DD-PBE0 on HSE06 geometries gives a chromium-on-hafnium substitution (Cr_Hf) in m-hafnium oxide (charge +2, spin 1, about C1 symmetry, nucleus: Hf with 7 O at 2.01 to 2.29 Å, 3.93 Å from the atom with the most spin) (remark: hardly checked against measurements for such a metal; a lower, rearranged state exists; the isotropic part lacks core polarization) a Hf-177 isotropic HFCC of -8.81 MHz and a ¹⁷⁷Hf anisotropic hyperfine parameter b (A∥ = a + 2b) of 0.28 MHz.